First-principles data

At the r2SCAN level, TiO2 in P2/m shows a ρ of 4.07 g/cm^3. When TiO2 (rutile, P42/mnm) is measured, the density is 4.17 g/cm³ (given as specific gravity).